DFT results

According to revPBE+D3(BJ), CdZn2S3 (P3m1, #156) (-3.6% [1-100] uniaxial strain) has a hole mass (harmonic mean over directions) of 0.538 m_e.
At the DFT-PBEsol level, ordered Si0.5Ge0.5 (C2/c, #15) shows a hole mass (harmonic mean over directions) of 0.147 m_e.
According to PBEsol+D3(BJ), an ultrathin sheet of In2NCl has a hole mass (harmonic mean over directions) of 0.243 m_e.
At the DFT-PBE level, Cs4InNbBr12 (R-3m, #166) (remark: doubtful) shows a hole mass (harmonic mean over directions) of 2.329 m_e.
At the SCAN level, ordered W0.25Mo0.75S2 (Pmm2, #25) shows a hole mass (harmonic mean over directions) of 0.715 m_e.
According to BLYP, Y2BiTaO7 (Imma, #74) has a hole mass (harmonic mean over directions) of 2.547 m_e.
At the DFT (LDA) level, Ge2SiN4 (P2_1/m, #11) ((001)-plane biaxial strain: +3%) shows a hole mass (harmonic mean over directions) of 1.208 m_e and a mean in-plane stress, positive in tension of 11.01 GPa.
According to DFT-PBE, GeSc2SeTe3 (Imm2) (remark: doubtful: the gap is so narrow that the bands may be inverted) has a hole mass (harmonic mean over directions) of 0.432 m_e.
According to optB88-vdW, GaAl2BN4 (Pmm2, #25) (at 4 GPa) has a hole mass (harmonic mean over directions) of 1.275 m_e.
At the DFT-PBEsol level, Bi4PO4Cl (C2/m, #12) (remark: doubtful: the gap is so narrow that the bands may be inverted) shows a hole mass (harmonic mean over directions) of 0.379 m_e.
According to GLLB-SC, PbMgSeTe (P3m1, #156) has a hole mass (harmonic mean over directions) of 0.497 m_e.
At the DFT-PBE level, PbSiC2 (R3m, #160) shows a hole mass (harmonic mean over directions) of 0.240 m_e.
At the LAK level, ordered AlP0.75Sb0.25 (Cm, #8) ([010], [001] shear strain component = +3.6%) (remark: doubtful) shows a hole mass (harmonic mean over directions) of 0.312 m_e.
At the DFT-PBE level, Ba3PbMn4O12 (P-3m1, #164) (remark: not the ground state) shows a hole mass (harmonic mean over directions) of 2.906 m_e and a largest spin moment on one atom of 2.692 μB.
According to DFT (LDA), SrSc2TiO6 (R32, #155) (remark: doubtful) has a hole mass (harmonic mean over directions) of 1.527 m_e.
According to DFT-PBEsol, an ultrathin sheet of SnGeSSe (+1% uniaxial strain along the shortest lattice vector) has a hole mass (harmonic mean over directions) of 0.187 m_e, an energy relative to the unstrained cell of 0.435 meV/atom and a uniaxial stress, positive in tension of 0.678 N/m.
According to DFT (LDA), Sr2CaZr3O9 (P4/mmm) (at 4.5 GPa) (remark: doubtful) has a hole mass (harmonic mean over directions) of 1.211 m_e.
According to DFT-PBEsol, KMgNiO6I (P312) (+2.4% biaxial strain in the (0001) plane) (remark: doubtful) has a hole mass (harmonic mean over directions) of 8.177 m_e.
According to mBJ, ScB4Al3N8 (Pm, #6) has a hole mass (harmonic mean over directions) of 1.843 m_e.
According to DFT (r2SCAN), CaSrTi2O6 (Pmm2, #25) (ε_biax = -1.5% in the (001) plane, all other strains zero) (remark: doubtful) has a hole mass (harmonic mean over directions) of 1.231 m_e.
At the DFT-PBEsol level, sillimanite (Al2SiO5) (Pnma) (+2% uniaxial strain along [001], other dimensions held) shows a hole mass (harmonic mean over directions) of 2.463 m_e and a uniaxial stress, positive in tension of 5.490 GPa.
At the DFT-PBEsol level, an ultrathin sheet of GeSSe (in the unit cell of SnSSe) shows a hole mass (harmonic mean over directions) of 0.416 m_e.
At the PBEsol+D3 level, zinc telluride shows a hole mass (harmonic mean over directions) of 0.162 m_e. In experiments on ZnTe (F-43m), the hole mass is 0.6 m_e (zincblende).
According to DFT-PBEsol, ordered Al0.75In0.25N (I4/mmm, #139) (+1.2% [001] uniaxial strain) (remark: doubtful) has a hole mass (harmonic mean over directions) of 0.449 m_e.
At the revPBE level, MgZn3O4 (Pmm2) (+1.5% biaxial strain in the (001) plane) (remark: doubtful) shows a hole mass (harmonic mean over directions) of 0.680 m_e.
According to DFT-PBEsol, cesium lead iodide (Pm-3m, #221) (in the unit cell of CsPbBr3) has a hole mass (harmonic mean over directions) of 0.033 m_e.
According to DFT (r2SCAN), sodium metaphosphate (R3m, #160) (in the unit cell of AgPO3) has a hole mass (harmonic mean over directions) of 2.079 m_e.
At the optB88-vdW level, Mo4S7Se (P3m1) shows a hole mass (harmonic mean over directions) of 0.963 m_e.
At the DFT-PBE level, ordered Sc0.5Ga0.5N (P3m1, #156) shows a hole mass (harmonic mean over directions) of 2.529 m_e.
At the DFT-PBE level, cubic Rb2KInF6 ((001)-plane biaxial strain: +1.2%) shows a hole mass (harmonic mean over directions) of 2.319 m_e.
According to DFT-PBE, SnSiO4 (F-43m) (remark: doubtful) has a hole mass (harmonic mean over directions) of 2.510 m_e.
According to r2SCAN+D4, orthorhombic silicon disulfide (Ibam, #72) has a hole mass (harmonic mean over directions) of 1.599 m_e.